First-principles data

| Compound | Case | Functional | Remark | Mixing enthalpy ΔH_mix with respect to CrCl3 and CrI3 in the same 2D structure [meV atom⁻¹] |
|---|---|---|---|---|
| CrI2Cl | free-standing 2D crystal | revPBE | doubtful: it includes the strain energy of another functional's geometry | 15.85 |